First-principles data

optB88-vdW//rev-vdW-DF2 predicts that the reaction SiH3CH3* → SiH2CH3* + H* on Si-terminated CoSi2(111) (remark: the same calculation in rev-vdW-DF2 missed its lab check) has an E$_a$ from the adsorbed reactant of 0.50 eV and an apparent activation barrier, referenced to the gas-phase reactant of 0.16 eV.

CCSD(T)//ωB97X-D3(BJ) gives gaseous Ge(SiH3)4 (name: tetrakis(silyl)germane) (remark: not checked against measurements) an AIE of 8.77 eV, an adiabatic electron affinity of 0.18 eV and a negative-ion vertical detachment energy of 1.50 eV.

HSE06 predicts that Na$_{\mathrm{i}}$ in orthorhombic GeSe (remark: this charge state isn't settled) has a shortest Na–Se separation, defect charge +1 of 2.61 Å and a shortest Na–Se separation, defect charge -1 of 2.65 Å.

optB88-vdW//rev-vdW-DF2 predicts that the formation of Si* and Me-amd* from SiN(C(CH$_3$)(NCH$_3$))(CH$_3$)* on the (10-11) facet of Ru (Me-amd: N,N'-dimethylacetamidinate) (remark: the same calculation in rev-vdW-DF2 missed its lab check) has an E$_a$ from the adsorbed reactant of 0.63 eV.

ωB97M(2)//PBE0-D3(BJ) gives the gas-phase reaction Si(NMe2)3(OtBu) → Si(NMe2)3 + OtBu (remark: not checked against measurements) a bond dissociation enthalpy at 298 K of 513.9 kJ mol⁻¹.

r2SCAN+rVV10 predicts that an O atom (in Cl3OW; bonded to W, and to Si of the surface) of reacted WOCl4 (split into Cl3OW (on Ni and Si) and Cl (on Si)) on bare Pnma-NiSi(010) (shortest cell edge along b) (coverage = 0.89/nm2) (remark: the thin slab distorts; the surface is metastable, as it has a lower form; other products may be lower) has a bonded O–W distance of 1.87 Å, an adsorbate–substrate bond distance d(O–Si) of 1.68 Å and a z coordinate relative to the highest non-hydrogen atom of the slab without adsorbate of 1.5 Å.

r²SCAN predicts that a Zn atom (bonded to 4 O; 2.64 Å from the defect) at an O vacancy holding one H (charge -1; as H on metal; the missing O was bonded to 2 In and 1 Ga; nearest metals Ga at 1.5 Å, In at 1.8 Å, In at 2.3 Å, Zn at 3.1 Å and Zn at 3.2 Å) in amorphous InGaZnO4 (cooled at 3 K/ps) (remark: not checked against measurements; a learned potential made the glass; it may ionize in a larger cell; metals trap two of the electrons, and in HSE06 such forms are almost never as stable as charge +1; without the cell's charged background, about 0.2 eV higher per unit of positive charge; with the core hole its sign may differ) has a Zn 1s binding energy shift in the initial-state approximation, relative to the Zn mean in the pristine film of -0.15 eV and an initial-state contribution to the Zn 1s binding energy shift, referenced to the same atom with no defect present of -0.21 eV.

RPBE on rescaled r2SCAN geometries gives a free-standing 0.72 nm thick (100) film of NiAl [Pm-3m] (5 atomic layers, both faces Al-terminated, with 6.1 O atoms/nm² adsorbed in an ordered layer on the top face) a DOS at E$_F$ per conductor atom of 0.617 states/(eV atom).

HSE06 on r2SCAN geometries predicts that an In atom (neighbours O at 2.10, 2.13, 2.15, 2.24 and 2.32 Å; nearest metal Ga at 3.04 Å; 2.23 Å from the defect) with the most spin in its sphere at an O vacancy (charge +1; the missing O was bonded to 2 In and 2 Zn; nearest metals Zn at 2.2 Å, In at 2.2 Å, In at 2.3 Å, Zn at 2.5 Å and Zn at 3.5 Å) in amorphous In-Ga-Zn oxide (In:Ga:Zn = 2:1:1) (remark: a learned potential made the glass; it may ionize in a larger cell; this form is never the stable one in HSE06) has an atomic s spin population ρ$_s$ in the PAW sphere of 0.050 electrons, a spin-up minus spin-down p occupancy of the atom's PAW sphere of 0.024 electrons and a n$_d$↑ − n$_d$↓ in the atom's PAW sphere of 0.006 electrons.

transition-state theory with Eckart tunneling on ωB97M-V//ωB97X-D3(BJ) predicts that the ligand-exchange pathway from Si(CH$_3$)$_4$ + BH$_3$ to SiH(CH$_3$)$_3$ + BH$_2$CH$_3$ in the gas phase (remark: not checked against measurements) has a base-10 logarithm of the high-pressure-limit probability of reaction per collision at 100 °C of -11.7, a base-10 logarithm of the high-pressure-limit probability of reaction per collision at 200 °C of -10.2, a base-10 logarithm of the high-pressure-limit probability of reaction per collision at 300 °C of -9.2 and a base-10 logarithm of the high-pressure-limit probability of reaction per collision at 400 °C of -8.4.

RPBE//rev-vdW-DF2 gives CH$_3$CH(CH$_3$)OH* on TiSi$_2$(131) (C54 phase, Si/Ti termination, cell with a < b < c) (remark: the same calculation in rev-vdW-DF2 missed its lab check on binding energies) a harmonic Gibbs free energy of adsorption at 10 Pa and 200 °C of 0.46 eV, a harmonic Gibbs free energy of adsorption at 10 Pa and 300 °C of 0.71 eV and a harmonic Gibbs free energy of adsorption at 10 Pa and 400 °C of 0.95 eV.

RPBE predicts that a perfect crystal of bcc Mo (tensile test along the (321) normal at 0 K with fixed in-plane lattice parameters and no shear, slip prevented by using the smallest cell, tension taken as positive) has a normal stress at 33.75% strain of 39.8 GPa, a normal stress at 34.5% strain of 39.7 GPa, a normal stress at 36% strain of 39.6 GPa, a normal stress at 39% strain of 39.1 GPa and a normal stress at 42% strain of 38.4 GPa.

transition-state theory on optB88-vdW//r2SCAN+rVV10 predicts that the reaction [C5H9O2]* + MoCl5 → Cl* + [C5H9O2]MoCl4 at a full inhibitor layer of pivalic acid (bound by tBuCOOH + OH* → C5H9O2* + H2O; 2.8 per nm²) on a-SiO$_2$ slab with 4.1 surface OH per nm² (1.45 nm² supercell, gas pressure 10 Pa) (remark: not checked against measurements; an unconfirmed saddle; one patch of a glass that a learned potential made; the slab has a lower form; with estimated vibrations) has a log10(net TOF / s⁻¹) at 250 °C, without competing reactions of -0.2, a log10(net TOF / s⁻¹) at 400 °C, without competing reactions of -0.3 and a log10(net TOF / s⁻¹) at 550 °C, without competing reactions of -0.3.

harmonic transition-state theory on rev-vdW-DF2 gives the reaction B2* → 2 B* on Al-terminated Al3Ti(110) (remark: this method missed its lab check on barriers; the surface itself rearranges; the saddle has no imaginary mode on a rigid slab; a lower path, on which other bonds change too, may exist) a log10 of the reverse rate coefficient in s⁻¹ per surface site at 300 °C, for unit coverages of the reacting species of 9.5.

transition-state theory with Eckart tunneling on ωB97M-V//ωB97X-D3(BJ) gives the gas-phase protolysis Rh(Me-amd)(CO)2 + HCl → RhCl(CO)2 + HMe-amd (HMe-amd: N,N'-dimethylacetamidine, Me-amd: N,N'-dimethylacetamidinate) (remark: this method missed its lab check on rates; overstated, as the saddle lies below the reactants; the pair may be trapped as a complex) a base-10 logarithm of the high-pressure-limit probability of reaction per collision at 100 °C of -3.8, a base-10 logarithm of the high-pressure-limit probability of reaction per collision at 200 °C of -2.9, a base-10 logarithm of the high-pressure-limit probability of reaction per collision at 300 °C of -3.2 and a base-10 logarithm of the high-pressure-limit probability of reaction per collision at 400 °C of -3.4.

transition-state theory on optB88-vdW//r2SCAN+rVV10 (no better than guessing on published processes) predicts that the initial uptake of tetrakis(dimethylamido)hafnium after the inhibitor aniline (100 Pa; a full layer wherever it stays) on clean W(110) compared with amorphous InGaZnO$_4$ with an OH density of 6.9 nm⁻² (10 Pa precursor partial pressure) (remark: r2SCAN+rVV10 missed its lab check on sticking probabilities; first steps on ideal surfaces, not a film's selectivity; one patch of a glass that a learned potential made; the slab has a lower form; this approach missed its lab check on selectivity; uptake on InGaZnO4 is rough; uptake on W(110) is rough) has a decadic logarithm of the uptake rate ratio r(W(110))/r(InGaZnO$_4$) at 150 °C of 30.4 and a decadic logarithm of the uptake rate ratio r(W(110))/r(InGaZnO$_4$) at 250 °C of 24.4.

CCSD(T)//PBE0-D3(BJ) gives the gas-phase reaction AlCl2F → AlCl2 + F (remark: not checked against measurements) a reaction enthalpy Δ$_r$H at T = 298 K of 644.3 kJ mol⁻¹.

scalar-relativistic LDA gives an isolated Ga⁰–Xe⁰ atom pair (most stable electronic state found, E = 0 for the dissociated atoms) (remark: not checked against measurements) a pair interaction energy at an interatomic distance of 0.7 Å of 795.0 eV, a pair interaction energy at an interatomic distance of 0.8 Å of 482.7 eV, a pair interaction energy at an interatomic distance of 0.9 Å of 295.7 eV, a pair interaction energy at an interatomic distance of 1 Å of 186.1 eV, a pair interaction energy at an interatomic distance of 1.1 Å of 121.2 eV and a pair interaction energy at an interatomic distance of 1.2 Å of 81.26 eV.

ωB97M(2)//PBE0-D3(BJ) gives the gas-phase reaction SbH2(NHMe) → SbH3 + HN=CH2 (remark: not checked against measurements) an enthalpy of activation at 298 K (one step) of 308.2 kJ mol⁻¹.

ωB97M-V/SMD//B3LYP-D4 predicts that the aqueous cleavage of the Ge-Si bond of Ge(OSiH3)(SiH3)2-SiH3 (a cluster model of SiGe under its native oxide) by F⁻ (extra explicit waters: 3, etchant: 1 M, mechanism: associative) (remark: this method missed its lab check) has a relative electronic energy of the pre-reactive complex (separated reactants set to zero) of -51.5 kJ mol⁻¹, an electronic energy of adduct IM1 with respect to the separated reactants of -43.5 kJ mol⁻¹, an electronic energy of the second transition state relative to the separated reactants (Ge-O forms and Ge-Si breaks) of 74.2 kJ/mol, an E$_{elec}$ rel. to isolated reactants (2nd intermediate, bond broken, new group on centre) of 69.7 kJ mol⁻¹, an electronic energy change from the separated reactants to transition state 3 (hydrogen transfer) of 87.7 kJ mol⁻¹ and an electronic energy of the post-reaction complex with respect to the separated reactants of -51.4 kJ mol⁻¹.

r²SCAN gives an O atom (bonded to 1 In and 3 Zn; 3.46 Å from the defect) at interstitial H (charge +1; as a hydroxyl; nearest metals Zn at 2.5 Å, In at 2.7 Å, In at 2.7 Å, In at 2.7 Å and Zn at 2.9 Å) in a-InGaZnO (In:Ga:Zn = 2:1:3) (remark: such values missed their lab check; a learned potential made the glass; includes a lasting rearrangement of the glass) a ¹⁷O QCC (C_Q) of -2.62 MHz and an asymmetry parameter η of the electric field gradient tensor of 0.83.

ωB97M-V//r2SCAN+rVV10 gives the reaction Hf(NMe2)4 → HfC8H24N4(H)* (in which the surface's O-H bond parts, with what it took from the surface in brackets; Hf(NMe2)4 = tetrakis(dimethylamido)hafnium) at a full inhibitor layer of hexamethyldisilazane (bound by SiMe3(NHSiMe3) + H* → SiC3H9* + SiC3H11N; 2.5 per nm²), less one molecule per cell, on a-HfO$_2$ slab with 6.7 surface OH per nm² (surface cell area 1.19 nm²) (remark: not checked against measurements; one patch of a glass that a learned potential made) a transition-state energy relative to the separated reactants of -0.91 eV, an E$_a$ from the adsorbed state of 0.23 eV and an inhibitor-induced shift in transition-state energy (inhibited minus uninhibited surface, each at its best site) of 1.74 eV.

B3LYP-D4/C-PCM predicts that the second transition state in the aqueous cleavage of the Si-Si bond of Si(SiH3)2(OH)-SiH3 (a cluster model of silicon) by water (4 further explicit waters, in pure water, associative path; at this point: H transfer) has a distance between the central Si and the leaving Si of 2.537 Å and a magnitude of the unstable-mode frequency of 586 cm-1.

r2SCAN+rVV10 predicts that MeSO3H adsorbed on Si0.5Ge0.5(100)-(2×1), with one H on each dimer atom (associative (non-dissociative) adsorption at 0.82 nm⁻²) (remark: one random arrangement of the alloy) has a smallest interatomic distance between non-bonded adsorbate H and surface H atoms of 1.66 Å, a largest S-O bond length change upon adsorption of -0.015 Å and a largest O-H bond length change upon adsorption of 0.013 Å.

LAK on r2SCAN geometries predicts that a Ga atom (neighbours O at 1.85, 1.85, 1.86 and 1.88 Å; nearest metal Zn at 3.01 Å; 3.12 Å from the defect) at interstitial H (charge 0; as H on metal; nearest metals Zn at 1.7 Å, Zn at 1.9 Å, Ga at 3.1 Å, Zn at 3.4 Å and Ga at 3.6 Å) in Ga-Zn-O in the amorphous phase (Ga:Zn at. ratio 1:1) (remark: a learned potential made the glass; the structure isn't a minimum in HSE06; the isotropic part lacks core polarization; this form is never the stable one in HSE06) has an isotropic hyperfine parameter for ⁶⁹Ga of -53.2 MHz, a ⁶⁹Ga principal hyperfine coupling (smallest in magnitude) of -51.8 MHz, an intermediate-magnitude ⁶⁹Ga A-tensor principal component of -53.4 MHz and a principal ⁶⁹Ga hyperfine coupling constant of largest magnitude of -54.2 MHz.

r2SCAN+rVV10 predicts that one Ta atom on a free-standing 1H-MoS$_2$ sheet missing one complete MoS_6 trigonal prism (at the saddle point for penetration through the sheet) has a deformation energy, E$_{def}$, of the 2D sheet of 1.40 eV.

DD-r2SCAN + one-dimensional multiphonon theory with HSE06 coupling gives N$_{\mathrm{Si}}$ in β-Si$_3$N$_4$ [P6$_3$/m] (overall spin moment 0 μB when the defect charge is -1, 1 μB when it is -2) (remark: other routes probably dominate; such values missed their lab check badly, and real capture can be far faster) a hole trapping cross-section at 300 K, direct multiphonon mechanism, trap charge -2 before capture of 5.1e-20 cm².

RPBE//rev-vdW-DF2 gives H* on Cu(111) (remark: the same calculation in rev-vdW-DF2 missed its lab check) a formation energy E$_f$ with respect to gaseous H$_2$ of -0.08 eV.

transition-state theory on rev-vdW-DF2//r2SCAN+rVV10 gives MoCl5 adsorbed on a full inhibitor layer of 1,2-ethanedithiol (bound by ethanedithiol → C2H4* + 2 S* + H2; 2.0 per nm²) on bare tungsten(110) (1.48 nm² supercell, gas pressure 10 Pa) (remark: not checked against measurements; with estimated vibrations) a log10 θ$_{eq}$ of the intact molecule at 400 °C, neglecting reactions of -6.7.

RPBE//r2SCAN+rVV10 gives the etch step (*Si)2(*SiCl)Si• + CH3F(g) → (*Si)2(*SiCl)SiF + CH3(g) (the dangling bond taking F from CH3F) on Cl-terminated Si(100)-(2×1) (one Cl per dimer atom) (cell area 1.18 nm²) (remark: r2SCAN+rVV10 missed its lab check on barriers; semilocal DFT tends to lower or remove radicals' barriers) an energy barrier from the adsorbed reactants to the transition state of 0.65 eV, a transition-state energy relative to the separated reactants of 0.69 eV, a reverse barrier from the adsorbed products of 1.31 eV and an overall energy barrier (largest increase from any state to a subsequent one, including desorption) of 0.69 eV.

one-shot HSE06 on r2SCAN+rVV10 orbitals and geometries predicts that a vacuum-separated ZrO$_2$ (112) slab containing 8 cation planes and constructed from the tetragonal structure (space group P42/nmc) (indices for (a, b, c) = (3.6, 3.6, 5.2) Å, 3 HF(ads) per 37 Å² on each side) (remark: not checked against measurements; it may have no barrier to the lower form; only metastable) has a γ$_{surf}$ (mean of both faces, relative to the crystal and free HF at 0 K) of -0.97 J/m^2, a relative energy (references: bulk monoclinic P21/c and free HF, 0 K) of -184.2 meV per cation and an E$_{ads}$ per HF on the clean slab (negative if exothermic) of -1.984 eV.

PBE0-D3(BJ)//ωB97X-D3(BJ) gives the gas-phase dissociative ionization e⁻ + NiF(acac) → NiF⁺ + acac + 2 e⁻ (acac: acetylacetonato) (remark: not checked against measurements) a thermodynamic threshold energy at 0 K of 13.46 eV.